| Formula | Space group | System | Theory | Remark | A_iso(¹³⁹La) [MHz] | Lanthanum-139 axial hyperfine parameter b (with A∥ = a + 2b) [MHz] |
|---|---|---|---|---|---|---|
| hexagonal La2O3 | P-3m1 | Cu on La's site, charge +2, spin 1, about C1 symmetry, nucleus: La with 7 O at 2.29 to 2.69 Å, 2.67 Å from the atom with the most spin | DD-PBE0 on HSE06 geometries | a lower, rearranged state exists; the isotropic part lacks core polarization | -5.78 | 16.1 |